Calculated properties

[r²SCAN] Zr2Pt2GaSb [I-42d]: rms vibrational amplitude of zirconium along a single axis at T = 298 K = 0.063 Å, rms vibrational amplitude of platinum along a single axis at T = 298 K = 0.066 Å, rms vibrational amplitude of gallium along a single axis at T = 298 K = 0.076 Å, rms vibrational amplitude of antimony along a single axis at T = 298 K = 0.065 Å